Computed values

Zr<sub>3</sub>TaN (Pm-3m, #221)
functional: HSE06
computed energy band gap: 0.00 eV

pyrite-type GeN2 (Pa-3), Br substituting for Ge, 1 in 8
functional: r²SCAN
M<sub>tot</sub> per cell: 0.999 Bohr magnetons
largest on-site spin moment: 0.273 Bohr magnetons

Ga<sub>4</sub>BNP<sub>4</sub> (Cm, #8)
functional: GGA-PBEsol
remark: without LO-TO splitting
ω<sub>max</sub>(Γ): 852 cm-1

Ti<sub>5</sub>Se<sub>4</sub> (I4/m, #87), yttrium incorporated on the titanium sublattice (Y<sub>Ti</sub>) (12-fold site), 1 of 15 replaced
functional: r²SCAN
a-axis lattice constant: 9.812 Å
lattice parameter c: 3.512 Å
average nearest-neighbor distance at the 12-coordinate dopant site: 2.916 Å
relative variation of the volume per atom: 3.233 %

Hf<sub>2</sub>NiCu<sub>3</sub>Al<sub>2</sub> (11-20) (P3m1, #156), 10.4-Å-thick slab
functional: HSE06
mean density of states in a window of roughly ±0.2 eV centred on E<sub>F</sub>: 0.422 states/eV per atom

Rb<sub>2</sub>SrSnTe<sub>4</sub> (001) (I-42m, #121), 11.9-Å-thick slab
functional: HSE06
computed energy band gap: 1.64 eV

CaHg<sub>2</sub> (P6/mmm, #191), neutral mercury-on-calcium antisite (Hg<sub>Ca</sub>), 36-atom supercell
functional: HSE03
mean density of states in a window of roughly ±0.4 eV centred on E<sub>F</sub>: 0.421 states/eV per atom

ZrS<sub>2</sub>IBr (P-1, #2), sheet, 1-layer
functional: TM
computed energy band gap: 1.56 eV

Y<sub>2</sub>C<sub>3</sub>N<sub>6</sub> (C2/m, #12)
functional: BEEF-vdW
remark: doubtful: it includes the strain energy of another functional's geometry
heat of formation: -0.85 eV per atom

Tl3Sb2AsTe6 (C2/m)
functional: r²SCAN
electron effective mass m*: 0.11 m_e

PtCu<sub>4</sub> (101) (I4/mmm, #139), 10.8-Å-thick slab
functional: r2SCAN+SOC
vacuum work function: 4.74 eV

Co<sub>2</sub>AlSi<sub>2</sub> (P-3m1, #164), sodium incorporated on the silicon sublattice (Na<sub>Si</sub>), Na doping level: 25%
functional: LDA
mean density of states in a window of roughly ±0.4 eV centred on E<sub>F</sub>: 0.647 states/eV per atom

WNi2 (Immm), (110) surface, 4.2 Å film
functional: WC
remark: doubtful: it includes the strain energy of another functional's geometry
E<sub>surf</sub>: 2.82 J/m^2

alpha-silver aluminate, mercury incorporated on the silver sublattice (Hg<sub>Ag</sub>), 1 of 7 replaced
functional: HSE06
remark: doubtful: it includes the strain energy of another functional's geometry
substitution energy: 1.41 eV

TiIrGe (Pnma, #62)
functional: mBEEF
mean density of states in a window of roughly ±0.4 eV centred on E<sub>F</sub>: 0.653 states/eV per atom

Ba<sub>5</sub>Al<sub>5</sub>P (P-6m2, #187), strontium incorporated on the barium sublattice (Sr<sub>Ba</sub>) (9-fold site), 1 of 15 replaced
functional: BEEF-vdW
mean density of states in a window of roughly ±0.4 eV centred on E<sub>F</sub>: 0.407 states/eV per atom

Y<sub>3</sub>Co<sub>2</sub>Zn (P4/mmm, #123)
functional: LDA
mean density of states in a window of roughly ±0.2 eV centred on E<sub>F</sub>: 0.725 states/eV per atom
spin polarisation near the Fermi level: -1.73 %
largest on-site spin moment: 0.242 Bohr magnetons

Zr<sub>3</sub>SSe<sub>3</sub>Te<sub>2</sub> (P3m1, #156)
functional: r2SCAN+D3(BJ)
a-axis lattice constant: 3.823 Å
lattice parameter c: 19.06 Å

ZnAl<sub>2</sub>SeTe<sub>3</sub> (P1, #1), gallium incorporated on the aluminum sublattice (Ga<sub>Al</sub>) (site 2 of 2), Ga doping level: 10%
functional: B1WC
computed largest energy gap near the Fermi level: 2.221 eV
computed energy of the lowest unoccupied state relative to the highest occupied state: 2.221 eV

PdAuIn4 (P4/mmm), (101) surface, 11.1 Å film
functional: HSE06
computed energy band gap: 0.00 eV

Ir7NiSn4 (C2/m)
functional: GGA-PBEsol
volume: 15.6 Å^3/atom

CoNi (001) (C2/m, #12), 3.8-Å-thick slab
functional: MEAM (force field)
E<sub>surf</sub>: 1.81 J/m^2

Ir<sub>2</sub>Co<sub>4</sub>Pt (100) (Imm2, #44), 5.2-Å-thick slab
functional: LDA
vacuum work function: 4.81 eV

Pt<sub>4</sub>SSe<sub>4</sub>Te<sub>3</sub> (Pm, #6), sheet, thickness of 2 layers
functional: rVV10
cleaving energy: 0.64 J/m^2